At the N12 level, tetragonal perovskite strontium stannate (biaxially strained by -1.5% in the (001) plane) shows an effective mass of electrons of 0.32 m0. According to rev-vdW-DF2, cubic Cs2RbRhO6 (No. 225) has a density of states within about 0.2 eV of the Fermi energy of 1.461 states/eV per atom.